{"compound": "low-density amorphous InGaZnO4 (4.75 g/cm³)", "system": "O atom (bonded to 1 In, 1 Ga and 2 Zn; to 1 In, 1 Ga and 1 Zn without the defect; 3.05 Å from the defect) at an O vacancy (charge +2; the missing O was bonded to 2 In and 1 Ga; nearest metals Ga at 2.0 Å, In at 2.4 Å, Zn at 2.8 Å, Ga at 2.8 Å and In at 2.8 Å)", "method": "HSE06 on r2SCAN geometries", "remark": "such values missed their lab check; a learned potential made the glass; includes a lasting rearrangement of the glass", "quadrupole coupling C_Q of ¹⁷O [MHz]": -2.52}